Computed values

N2 adsorbed on N-terminated ε-TaN(10-11)
functional: detailed balance with unit sticking on r²SCAN+rVV10//rev-vdW-DF2
remark: the same calculation in rev-vdW-DF2 missed its lab check on binding energies
log10 of the rate constant for desorption in s⁻¹ at 200 °C: -4.6
log10 of the rate constant for desorption in s⁻¹ at 300 °C: -0.9
log10 of the rate constant for desorption in s⁻¹ at 400 °C: 1.7

gas-phase ligand exchange via proton transfer TaCl5 + (CH3)2NNH2 → Ta(CH3N(CH3)NH)Cl4 + HCl
functional: r²SCAN-D4//ωB97X-D3(BJ)
remark: the same calculation in ωB97M-V missed its lab check on activation energies
ΔH‡(298 K) relative to separated reactants on the singlet surface: -14.5 kJ/mol

Ir/Ir(111), single adatom at an A-type step with alternating Ir and Cu edge atoms
functional: transition-state theory on r²SCAN+rVV10
remark: this method missed its lab check on barriers; the added element's arrangement is assumed
terrace diffusion hop rate per path at 25 °C: 4900 s⁻¹
terrace diffusion hop rate per path at 100 °C: 290000 s⁻¹
terrace diffusion hop rate per path at 250 °C: 3e+07 s⁻¹
terrace diffusion hop rate per path at 400 °C: 3.9e+08 s⁻¹

the reaction Mo(C6H6)2* → Mo(cyclo[CCHCHCHCHCH])(C6H6)* + H* on Mo(110) precovered with 11.4 H per nm², 1.75 nm² cell
functional: r²SCAN+rVV10//rev-vdW-DF2
remark: the same calculation in rev-vdW-DF2 missed its lab check on clean surfaces' barriers; the barrier may be too high, as the path starts above the reactants' lowest state; any barrier to entering the layer is left out
transition-state energy relative to the gas-phase reactant: -1.12 eV

pristine RuAl (110) facet, surface Ru atom (bonded to 6 Al and 4 Ru, and to N of the adsorbate; 0.2 Å above the adsorbate-free surface's top heavy atom) beside intact adsorbed tBuNH2, adsorption density 1.00 nm⁻²
functional: r²SCAN+rVV10
minimum bond distance r_min(Ru–Al): 2.58 Å
largest bonded Ru–Al distance: 2.68 Å
d_min(Ru–Ru): 2.97 Å
d_max(Ru–Ru): 3.08 Å
r(Ru_surf–N_ads): 2.26 Å

clean W(110), reaction HfCp(NMe2)3 → C11H22HfN3* + H* (by C-H scission; HfCp(NMe2)3 = (cyclopentadienyl)tris(dimethylamido)hafnium) at a full inhibitor layer of hexafluoroacetylacetone (enol) (bound by Hhfac → C5HO2F6* + ½ H2; 2.0 per nm²), less one molecule per cell,, 1.48 nm² surface unit cell
functional: r²SCAN+rVV10
remark: an unconfirmed saddle
Bader charge of the reacting W atom at the transition state: 0.28 e
Bader charge of the reacting C atom at the transition state: -0.58 e
Bader charge of the reacting H atom at the transition state: -0.09 e

elementary step MoF6* + SiI3* → MoF5* + SiFI3* on Si-terminated Mo3Si(110)
functional: optB88-vdW//rev-vdW-DF2
remark: this method puts whole depositions too far uphill
reaction energy at infinite separation of the adsorbed species: -1.08 eV

MgO in Fm-3m, P on O's site, charge 0, spin 1/2, about D3d symmetry, nucleus: P with 6 Mg at 2.31 Å, part of the defect and with the most spin
functional: HSE06
remark: the isotropic part lacks core polarization
eigenvalue of A(³¹P) closest to zero: -251 MHz
³¹P principal hyperfine coupling constant (intermediate in magnitude): -251 MHz
³¹P principal hyperfine coupling constant (largest in magnitude): 513 MHz

pseudomorphic Cu/Pt(100), film thickness of 3 monolayers
functional: r²SCAN+rVV10
surface work function: 4.45 eV
closest film–substrate contact to Pt, first film layer: 2.60 Å
QTAIM (Bader) charge per atom of the first layer: 0.21 e
absolute Hirshfeld spin moment per atom of the top layer: 0.00 Bohr magnetons
top-layer d-band center, εd − EF: -2.29 eV

Si(111) with one F on each top Si atom, etch step (*Si)3SiF + Cl(g) → (*Si)2SiClF + *Si• (Cl• breaking the Si-Si back bond), surface unit cell of 1.15 nm²
functional: rev-vdW-DF2//r²SCAN+rVV10
remark: r2SCAN+rVV10 missed its lab check on barriers; a barrierless path may exist; its electronic state is in doubt; semilocal DFT tends to lower or remove radicals' barriers; the saddle may be that of another motion; without the halogen atom's spin-orbit coupling
transition state energy with respect to the separated reactants: -1.44 eV

cubic copper in Fm-3m, no. 225, pair of substitutional W and P atoms on the Cu sublattice, supercell size: 108 sites
functional: r²SCAN
remark: not checked against measurements; only an order of magnitude, with no vibrational entropy
base-10 logarithm of the mass-action constant for pair formation at 100 °C (dilute solution, concentrations per host atom): 6.2
base-10 logarithm of the mass-action constant for pair formation at 400 °C (dilute solution, concentrations per host atom): 3.9

near-interface oxygen vacancy at SiO2/4H-SiC(11-20), a-SiO2 side, 2.0 Å from interface 1, site with 2 Si nearest neighbors
functional: HISS
remark: one site in one model; the defect moves or rebonds away from this site; a nearby site is lower; a lower state of another sort isn't counted; not converged with the cell's size; the same calculation in HSE06 missed its lab check
E(0/-2) − EV in terms of the 4H-SiC valence band edge: 3.04 eV